Calculated properties

compound & symmetry & case & theory & calculated E_g^dir [eV] \\
\hline
beta-Ge3N4 & P63/m & (0001) surface, 4.6 Å film & PBE0@PBE & 2.356 \\